First-principles data

According to TM, CuNiMg4 in P4/mcc, #124 has a density of states within about 0.4 eV of the Fermi level of 0.401 states/eV per atom.

At the AM05 level, Au5AgO4 in C2/m, #12 shows a density of states within about 0.4 eV of the Fermi level of 0.443 states/eV per atom and an energy of mixing from Ag3O2 and Au3O2 in the R-3m structure of -14.63 meV/atom.

According to DFT-PBEsol, ZrS in P4/nmm has a density of states within about 0.4 eV of the Fermi level of 0.588 states/eV per atom.

According to DFT (LDA), Se substituting for Te (next to 1 Bi and 5 Sn) in Sn4BiTe5 in I4/m (1 in 15) has a density of states within about 0.4 eV of the Fermi level of 0.377 states/eV per atom.

At the MS0 level, the neutral Si vacancy (V_Si) in Sc4Si3 in I-43d, #220 (supercell size: 28 atoms) shows a density of states within about 0.4 eV of the Fermi level of 0.639 states/eV per atom.

At the mBEEF level, the neutral Sc vacancy (V_Sc) (9-fold site) in Ga3IrSc3 in C2/m, #12 (supercell size: 42 atoms) shows a density of states within about 0.4 eV of the Fermi level of 0.659 states/eV per atom.

At the r2SCAN+D3(BJ) level, Pd4Sc5Si6 in C2/m, #12 shows a density of states within about 0.4 eV of the Fermi level of 0.290 states/eV per atom.

At the HISS level, a substitutional B impurity at the C site (B_C) (site 2 of 3) in Mo4C3Si in Pmm2, #25 (with 8.33% boron) shows a density of states within about 0.4 eV of the Fermi level of 0.282 states/eV per atom.

According to MS-PBEl, a neutral O interstitial defect (O_i) in AlZr4N2 in Cmcm, #63 (supercell size: 28 atoms) has a density of states within about 0.4 eV of the Fermi level of 0.374 states/eV per atom.

According to optB88-vdW, ordered Zr0.5Ti0.5Te2 in P2/m, #10 has a density of states within about 0.4 eV of the Fermi level of 0.474 states/eV per atom.

According to DFT (LDA), Ba4LaSn3O12 in Im-3m has a density of states within about 0.4 eV of the Fermi level of 0.620 states/eV per atom.

At the HISS level, a substitutional Cr impurity at the W site (Cr_W) in hexagonal Laves phase WBe2 (substitution level 1/12) shows a density of states within about 0.4 eV of the Fermi level of 0.158 states/eV per atom.

According to DFT (LDA), Fe substituting for Co in MnCo2Al in Fm-3m (1 in 16) has a density of states within about 0.4 eV of the Fermi level of 0.792 states/eV per atom, a spin polarisation near the Fermi level of 71.85 %, a net spin moment of the cell of 31.04 μB and a largest spin moment on one atom of 2.529 μB.

At the DFT-r2SCAN level, a neutral Nb-on-Mo antisite (Nb_Mo) (site 1 of 3) in Mo7Nb in R-3m, #166 (supercell size: 32 atoms) shows a density of states within about 0.4 eV of the Fermi level of 0.492 states/eV per atom.

At the HISS level, a substitutional Na impurity at the Ca site (Na_Ca) in CaSr3Ba3 in P63/m, #176 (with 16.7% sodium) shows a density of states within about 0.4 eV of the Fermi level of 1.207 states/eV per atom.

According to DFT (LDA), a neutral Se interstitial in Sc8Se3S4 in C2/m (30-atom cell) has a density of states within about 0.4 eV of the Fermi level of 0.516 states/eV per atom.

At the HISS level, a substitutional Pb impurity at the Ta site (Pb_Ta) (site 2 of 3) in W2Nb3Ta3C4 in P3m1, #156 (substitution level 1/12) shows a density of states within about 0.4 eV of the Fermi level of 0.269 states/eV per atom.

At the DFT-HSE06 level, Ta19VMo12 in I4mm shows a density of states within about 0.4 eV of the Fermi level of 0.739 states/eV per atom.

According to HISS, the neutral Ag vacancy (V_Ag) in Ag2AuPd5 in Pbam, #55 (supercell size: 32 atoms) has a density of states within about 0.4 eV of the Fermi level of 0.551 states/eV per atom.

According to r2SCAN+rVV10, a substitutional Zn impurity at the Al site (Zn_Al) in AlCoRuTa in F-43m, #216 (substitution level 1/8) has a density of states within about 0.4 eV of the Fermi level of 0.335 states/eV per atom, a spin polarisation near the Fermi level of 95.60 %, a net spin moment of the cell of 7 μB and a largest spin moment on one atom of 1.121 μB.

According to rVV10, a neutral Pt vacancy (site 3 of 5) in PtSeTe in P3m1 (45-atom cell) has a density of states within about 0.4 eV of the Fermi level of 0.423 states/eV per atom.

According to DFT-PBEsol, a substitutional Pd impurity at the Rh site (Pd_Rh) in Ga2AuRhSr in Cmme, #67 (substitution level 1/6) has a density of states within about 0.4 eV of the Fermi level of 0.417 states/eV per atom.

According to r2SCAN+rVV10, IrNiCu2Al4 in Cmm2 has a density of states within about 0.4 eV of the Fermi level of 0.270 states/eV per atom.

At the DFT-r2SCAN level, Pd3Au4Bi in I4/mmm shows a density of states within about 0.4 eV of the Fermi level of 0.445 states/eV per atom.

According to HISS, a substitutional Al impurity at the Co site (Al_Co) (next to 9 Co and 3 Pd) in PdCo in P-6m2, #187 (with 25% aluminum) (remark: doubtful: the run may have ended in a false, metastable or unconverged electronic or spin state) has a density of states within about 0.4 eV of the Fermi level of 0.360 states/eV per atom, a spin polarisation near the Fermi level of -32.08 %, a net spin moment of the cell of 6.74 μB and a largest spin moment on one atom of 2.450 μB.

According to DFT-r2SCAN, the neutral Si vacancy (V_Si) in IrYSi in Pnma, #62 (supercell size: 24 atoms) has a density of states within about 0.4 eV of the Fermi level of 0.454 states/eV per atom.

According to DFT-PBEsol, a neutral Mg-on-Sc antisite (Mg_Sc) (next to 12 Fe, 1 Mg and 3 Sc) in Fe8Sc3Mg in R3m, #160 (supercell size: 36 atoms) has a density of states within about 0.4 eV of the Fermi level of 0.913 states/eV per atom, a spin polarisation near the Fermi level of -3.63 %, a net spin moment of the cell of 31.36 μB and a largest spin moment on one atom of 1.625 μB.

At the r2SCAN+rVV10 level, Zn substituting for Cu (next to 6 Cu and 6 Ni) in CoNiCu2 in P-6m2 (6.25% Zn) shows a density of states within about 0.4 eV of the Fermi level of 0.692 states/eV per atom, a spin polarisation near the Fermi level of -48.41 %, a net spin moment of the cell of 17.42 μB and a largest spin moment on one atom of 1.915 μB.

According to r2SCAN+SOC, the neutral Hf vacancy (V_Hf) in Mo4Hf2CN5 in C2, #5 (supercell size: 36 atoms) has a density of states within about 0.4 eV of the Fermi level of 0.324 states/eV per atom.

At the BEEF-vdW level, the neutral Si vacancy (V_Si) in Au6LaSi2 in P4/mmm, #123 (supercell size: 36 atoms) shows a density of states within about 0.4 eV of the Fermi level of 0.352 states/eV per atom.

At the DFT-PBEsol level, a substitutional Pt impurity at the Zn site (Pt_Zn) (6-fold site) in Zn3Hf3N in Fd-3m, #227 (substitution level 1/12) shows a density of states within about 0.4 eV of the Fermi level of 0.559 states/eV per atom.

At the DFT-PBEsol level, a substitutional Pb impurity at the As site (Pb_As) (site 2 of 3) in Cu3PtSr2As4 in P-4m2, #115 (with 25% lead) shows a density of states within about 0.4 eV of the Fermi level of 0.342 states/eV per atom.